According to transition-state theory on optB88-vdW//r²SCAN+rVV10, H2O adsorbed on a full inhibitor layer of ethanethiol (bound by EtSH + OH* → C2H5S* + H2O; 3.3 per nm²) on amorphous HfO<sub>2</sub> surface with an OH density of 6.7 nm⁻² (in-plane cell area 1.19 nm², pressure of the gas 10 Pa) (remark: r2SCAN+rVV10 missed its lab check on layers' densities and losses; one patch of a glass that a learned potential made; the reference surface relaxed to a lower form) has a log10 of the equilibrium fractional coverage by the intact molecule, ignoring reactions (250 °C) of -6.3.
At the RPBE//r²SCAN+rVV10 level, H2 adsorbed on TiN(111), with a full layer of O in the places of the next N, and H on one O in three, carrying the product of O-H* + MoCp2H2 → O-MoH(C5H5)2* + H2 (surface cell area 0.93 nm²) (remark: not checked against measurements; the precursor's own reaction is doubtful; the reference surface relaxed to a lower form) shows a molecular adsorption energy (negative if bound) of 0.06 eV.
According to transition-state theory on r²SCAN+rVV10, the reaction Ru(C6H6)(chd·H)* + H2 → Ru(chd·H)(H2)* + C6H6 on amorphous MoO3 with 4.1 OH per nm² (a model of molybdenum's native oxide), carrying the product of O-H* + Ru(C6H6)(chd) → O-Ru(C6H6)(chd·H)* (in-plane cell area 1.46 nm², pressure of the gas 10 Pa) (remark: not checked against measurements; a lower path may exist; from a constrained structure, not a true saddle; its electronic state is in doubt; one patch of a glass that a learned potential made; the precursor's own reaction is doubtful; with estimated vibrations) has a log10 of the net rate per site in s⁻¹, ignoring competing reactions (150 °C) of -14.4, a log10 of the net rate per site in s⁻¹, ignoring competing reactions (250 °C) of -11.1, a log10 of the net rate per site in s⁻¹, ignoring competing reactions (350 °C) of -8.9 and a log10 of the net rate per site in s⁻¹, ignoring competing reactions (450 °C) of -7.3.
According to HSE06-D3(BJ)//r²SCAN+rVV10, MoOCl4 adsorbed on α-cristobalite SiO2(101) with 4.9 NH2 per nm² (1.63 nm² cell) (remark: not checked against measurements; the slab has a lower form; the surface is metastable, as it has a lower form) has a molecular adsorption energy (negative if bound) of -1.37 eV.
According to transition-state theory on r²SCAN+rVV10, HfCl4 adsorbed on a full inhibitor layer of aniline (bound by aniline → C6H6N* + ½ H2; 4.0 per nm²), less one molecule per cell, on Ru(0001)-(2×2)-O (0.25 ML, hcp sites) (in-plane cell area 1.76 nm², pressure of the gas 10 Pa) (remark: not checked against measurements; with estimated vibrations) has a log10 of the equilibrium fractional coverage by the intact molecule, ignoring reactions (250 °C) of 0.0.
According to transition-state theory on r²SCAN+rVV10, the reaction [C6H6N]* + Hf(MeCp)2Me2 → Me* + [C6H6N]Hf(MeCp)2Me* (Hf(MeCp)2Me2 = dimethylbis(methylcyclopentadienyl)hafnium) at a full inhibitor layer of aniline (bound by aniline → C6H6N* + ½ H2; 2.7 per nm²) on W (110), bare (in-plane cell area 1.48 nm², pressure of the gas 10 Pa) (remark: not checked against measurements; with estimated vibrations) has a Arrhenius activation energy of the reaction from the adsorbed state (250 °C) of 0.70 eV, a log10 of the prefactor of the reaction from the adsorbed state in s⁻¹ (250 °C) of 11.3, a log10 of the rate constant of the reaction from the adsorbed state in s⁻¹ (250 °C) of 4.6, a log10 of the reverse rate constant in s⁻¹ (250 °C) of 2.0 and a log10 of the forward rate per site in s⁻¹, ignoring the reverse reaction (250 °C) of -2.3.
At the r²SCAN+rVV10 level, the reaction RuO4 → RuO4* (between the inhibitors) at a full inhibitor layer of octylphosphonic acid (bound by OctPO3H2 → PC8H18O3* + ½ H2; 5.4 per nm²), less one molecule per cell, on Cu (111), bare (surface cell area 1.48 nm²) (remark: not checked against measurements; the inhibitors move aside, over an unknown barrier; the reference layer relaxed to a lower form) shows a reaction energy (from the separated reactants to the adsorbed products) of -2.77 eV.
At the rev-vdW-DF2//r²SCAN+rVV10 level, the reaction Ru(dmpd)* + H2 → RuH(dmpd)* + H* (with that H on an atom that held the fragment) on β-Si3N4(0001) with 6.0 OH and 6.0 NH per nm², carrying the product of O-H* + Ru(dmpd)2 → O-Ru(dmpd)* + Hdmpd (1.50 nm² cell) (remark: not checked against measurements; the precursor's own reaction is doubtful; the slab has a lower form) shows an activation barrier (from the adsorbed state) of 0.78 eV, a transition-state energy (relative to the separated reactants) of 0.57 eV and a reaction energy (from the separated reactants to the adsorbed products) of 0.15 eV.